hafnium zirconium oxide (HfZrO4) (space group P2_1), Rh at the Zr position (Rh_Zr), chemically ordered alloy, growth conditions giving the lowest formation energy, Δμ(Rh) = -0.32 eV, Δμ(Zr) = -8.68 eV with respect to elemental Rh and Zr; r2SCAN with HSE06 band edges (remark: an unsure finite-size correction; not checked against measurements); formation energy E_f of the defect with charge -5 for a Fermi level at the top of the valence band: 20.74 eV
aqueous [Au(C2H4NO2)(OH)(H2O)]⁺, square planar, singlet, ligand bound by 1 amine N and 1 carboxyl O; ligand, in any protonation state: glycinate; B3LYP-D4/C-PCM with no outer waters; Au–N coordination bond length for the ligand's amine group: 2.014 Å; r(Au–O_carboxyl): 2.018 Å; Au–OOH distance: 1.968 Å; d(Au–OH2): 2.065 Å
bixbyite In2O3, Zn at the In position (Zn_In), C2-symmetric In site, charge +3, 2 unpaired electrons; DFT-HSE06; radial distance R of the 2 nearest O atoms from Zn: 1.94 Å; Zn–O distance (3rd to 4th nearest O atoms): 2.00 Å; 5th to 6th shortest Zn–O interatomic distance: 2.37 Å
monoclinic HfO2 (space group P2_1/c), La–Y defect pair (La_Hf–Y_Hf), charge -1, spin 1/2, about C1 symmetry, nucleus: Hf with 7 O at 2.01 to 2.33 Å, 2.06 Å from the atom with the most spin; DFT-HSE06 (remark: this charge is never the stable one; the isotropic part lacks core polarization); ¹⁷⁷Hf principal hyperfine coupling constant (smallest in magnitude): -23.3 MHz; principal component of A(¹⁷⁷Hf) with the second-largest magnitude: -25.2 MHz; ¹⁷⁷Hf A-tensor eigenvalue of largest magnitude: -27.5 MHz